First-principles data

With PBEsol, we obtain for intermetallic MnAu2Sn6 in Immm, No. 71 a lattice parameter a of 4.516 Å, a unit cell dimension b of 6.570 Å, a lattice constant c of 14.26 Å, a density of 9.112 g/cm^3, a mean NN distance of 2.788 Å and a minimum nearest-neighbour distance of 2.770 Å.
Calculations on Ta replacing Hf in intermetallic HfMoGa6 in P4/mmm, No. 123 (1 of 4 replaced) with r²SCAN yield a lattice parameter a of 3.796 Å, a lattice constant c of 8.677 Å, a mean dopant-site bond length (CN = 12) of 2.820 Å and a relative variation of the volume per atom of -0.941 %.
Calculations on intermetallic LaAuGa6 in P4/mmm, No. 123 with r²SCAN yield a lattice parameter a of 4.516 Å, a lattice constant c of 7.713 Å, a density of 7.962 g/cm^3, a mean NN distance of 2.654 Å and an average distance between Ga and its 5 nearest neighbours of 2.613 Å.
With HSE06, we obtain for K substituting for Cs (site 3 of 4) in Cs2PbO2 in P-1 (1 in 16) a lattice parameter a of 7.861 Å, a unit cell dimension b of 8.203 Å, a lattice constant c of 10.94 Å, a mean dopant-site bond length (CN = 5) of 3.035 Å and a relative variation of the volume per atom of -1.271 %.
Calculations on Se replacing Cu in copper indium telluride in I-42d, No. 122 (1 of 8 replaced) with r²SCAN yield a lattice parameter a of 6.212 Å, a lattice constant c of 12.88 Å, a mean dopant-site bond length (CN = 4) of 3.018 Å and a relative variation of the volume per atom of 2.405 %.
With r²SCAN, we obtain for NbMoAg2Al4 in Pmm2 a lattice parameter a of 3.861 Å, a unit cell dimension b of 3.941 Å and a lattice constant c of 8.483 Å.
With r²SCAN, we obtain for the cesium rubidium yttrium iodide CsRb2YI6 in R3, No. 146 a lattice parameter a of 9.029 Å and a lattice constant c of 23.07 Å.
Calculations on Hg replacing Ga (site 2 of 3) in ordered Ga0.375Al0.625As0.875Sb0.125 in Cm, No. 8 (1 of 6 replaced) with r²SCAN yield a lattice parameter a of 13.57 Å, a unit cell dimension b of 4.025 Å, a lattice constant c of 14.19 Å, a mean dopant-site bond length (CN = 4) of 2.616 Å and a relative variation of the volume per atom of 1.179 %.